Computed values

We ran r2SCAN+rVV10 on Ca1 Eu1 Te2 (R-3m, No. 166) and found that its mean Bader atomic volume of calcium is 14.9 Å3, its mean Bader atomic volume of europium is 21.8 Å3 and its mean Bader atomic volume of tellurium is 48.3 Å3.